Simulation summary

Task: estimate the DFT-PBEsol result for intermetallic Mg₃Cu₅ (C222, no. 21).
Answer: formation enthalpy -0.01 eV atom⁻¹